First-principles data

| Compound | Space group | Theory | Formation enthalpy [eV/atom] | measured |
|---|---|---|---|---|
| RbKAgF6 | #8 | r2SCAN | -2.01 | - |
| NiO | P63/mmc | r2SCAN+U | -1.19 | NiO (Fm-3m): formation enthalpy = -244 kJ/mol (298 K) |
| Cs5(O2)F5 | Cmmm | HSE06+D3 | -2.31 | - |
| AgH3SO5 | #1 | r2SCAN | -1.06 | - |
| CdClF | #74 | r2SCAN | -1.89 | - |
| Rb2HgPdCl6 | #87 | r2SCAN+rVV10 | -1.43 | - |
| Ra2Fe2OS2F2 | I4/mmm | r2SCAN | -2.27 | - |
| RbSm2CuSe4 | #63 | r2SCAN | -1.76 | - |
| EuIrGe2 | Cmcm | r2SCAN | -0.73 | - |
| Pb7Fe7F34 | #2 | r2SCAN+U | -2.62 | - |
| LaYCu2Ge2 | P-3m1 | r2SCAN | -0.76 | - |
| RbPb2ClF4 | #38 | HSEsol | -2.28 | - |
| BaZn2Sb2 | #164 | r2SCAN | -0.63 | - |
| TlLaCd2S4 | #166 | r2SCAN+rVV10 | -1.22 | - |
| ordered Ba0.5Sr0.5HgO2 | #164 | r2SCAN+rVV10 | -1.82 | - |
| NbSe2Cl2 | #12 | vdW-DF-cx | -1.04 | - |